Crystal, Space group, Case, Method, Remark, Result, experiment
CoMnPdPt, Pmm2, -, GGA-PBE, not the ground state, density of states N(E) averaged over approximately E_F ± 0.2 eV 0.815 states/eV per atom; average v_F 3.045 10⁵ m/s; spin polarisation of the electronic states near the Fermi level -49.09 %; maximum local spin moment 3.662 Bohr magnetons, -
barium iridate, Pm3̄m, -, r²SCAN, doubtful, maximum local spin moment 0.790 Bohr magnetons, -
rock-salt potassium iodide, -, -, GLLB-SC, -, effective mass of electrons 0.37 m_e, "electron mass 0.536 m_e (polaron mass, low temperature, cyclotron resonance)"
Al₂CoNb, P4/mmm, -, GGA-PBEsol, -, theoretical density 6.060 g/cm^3; mean nearest-neighbour (NN) spacing 2.710 Å; lattice parameter a 3.840 Å; unit-cell edge length c 3.825 Å; Nb-site bond length averaged over the 12 nearest neighbours 2.712 Å, -
SnSiO4, I41md, +0.5% uniaxial strain along [001], GGA-PBE, -, lattice parameter a 6.453 Å; unit-cell edge length c 5.974 Å; theoretical density 5.629 g/cm^3; mean nearest-neighbour (NN) spacing 1.826 Å; minimum first-shell distance around Sn 2.035 Å; d_max from Sn to its first coordination shell 2.073 Å, -
GeSi₂, P3̄m1, -1.2% uniaxial strain along [1-100], PET-MAD-S 1.6 (machine-learned potential), without LO-TO splitting, top zone-centre optical mode 493 cm^-1, -
Cu₂NbO₆Ta, R3̄, -, MACE-MPA-0 (machine-learned potential), -, lowest ω_opt(Γ) (< 0 if imaginary) -40.78 cm^-1, -
Cu₂NiPb, Fm3̄m, -, r²SCAN+rVV10, -, enthalpy of formation 0.3 eV atom⁻¹, -
MoNi₂Si₆, P3̄m1, at 5 GPa, RPBE+SOC, -, calculated energy band gap 0.0 eV, -
GeO₄Si, P2₁, +3% uniaxial strain along [100], GGA-PBEsol, -, lattice parameter a 5.149 Å; cell length b 5.036 Å; unit-cell edge length c 7.027 Å; theoretical density 3.002 g/cm^3; mean nearest-neighbour (NN) spacing 1.665 Å; minimum first-shell distance around O 1.620 Å, -
IrMoNi₅W, Amm2, -, PET-OMat-S (machine-learned potential), -, cell volume per atom 12 Å3/atom, -
Co₄CrY, Immm, -, GGA-PBE, -, net magnetization 1.1 Bohr magnetons per atom, -
MoSe₆Ti₂, C2/m, -, LDA, doubtful: it includes the strain energy of another functional's geometry, enthalpy of formation -0.9 eV atom⁻¹, -
MoSiY, P4/nmm, -, GGA-PBE, -, calculated energy band gap 0.0 eV, -
Be3MnCoZn3, P-4m2, +4.5% shear strain between [110] and [001], LDA, -, net magnetization 0.2 Bohr magnetons per atom, -
HfSn3S8, R-3m, "-1.5% uniaxial strain along [1-100], other dimensions held", GGA-PBE, -, calculated smallest direct gap 0.707 eV, -